DFT results

compound & symmetry & functional & remark & magnetization M [μB per atom] \\
\hline
cubic ScMg3 & Fm-3m, No. 225 & r2SCAN & - & 0.00 \\
NbSeS & Pnnm & r²SCAN+rVV10 & the magnetic order is undecided & 0.28 \\
kesterite Cu2CdGeSe4 & I-4, No. 82 & r2SCAN & - & 0.00 \\
triclinic La8Ga7AlO24 & P-1, No. 2 & HSE06 & - & 0.00 \\
tetragonal RbNa2BN2 & I4/mmm, No. 139 & r2SCAN & - & 0.00 \\
triclinic LuMoO4 & P-1, No. 2 & HSE06 & - & 0.00 \\
trigonal Sr3Mg8Mn(PO4)8 & P-3, No. 147 & PBE0 & the magnetic order is undecided & 0.10 \\
LiNbO3-type MgTiO3 & - & HSE06 & - & 0.00 \\
tetragonal TbSbTe & P4/nmm, No. 129 & r²SCAN+rVV10 & 4f moments left out & 0.00 \\
orthorhombic Ag2SiSe2S & Cmc21, No. 36 & r²SCAN+rVV10 & - & 0.00 \\
orthorhombic K2SnTe2 & Cmc21, No. 36 & r²SCAN+rVV10 & - & 0.00 \\
hexagonal BiTa7O19 & P-6c2, No. 188 & r2SCAN & - & 0.00 \\
triclinic CuBe8Al7Si8N24 & P1, No. 1 & r2SCAN & - & 0.00 \\
hexagonal PdCr7N16 & P-6m2, No. 187 & r2SCAN & the magnetic order is undecided & 0.08 \\
tetragonal Hf3Pd5 & P4/mmm, No. 123 & r2SCAN & - & 0.00 \\
tetragonal Ca2CoRu3B4 & P-4m2, No. 115 & r2SCAN & - & 0.00 \\
cubic NiBi3 & Im-3, No. 204 & r²SCAN+rVV10 & - & 0.00 \\
orthorhombic La2NiO4 & Cmce, No. 64 & r2SCAN & - & 0.00 \\
tetragonal Zr2Cd3 & I4/mmm, No. 139 & r2SCAN & the magnetic order is undecided & 0.29 \\
tetragonal Ga4GeSb2Te & I-42m, No. 121 & HSE06+D3 & - & 0.00 \\
rhombohedral CaNi4O8 & R-3m, No. 166 & r²SCAN+U & the magnetic order is undecided & 0.00 \\
monoclinic Ca2Ge3O8 & C2/m, No. 12 & r²SCAN+rVV10 & - & 0.00 \\
tetragonal TiRh8 & I4/mmm, No. 139 & r2SCAN & - & 0.00 \\
B31 NiSi & - & PBEsol & - & 0.00 \\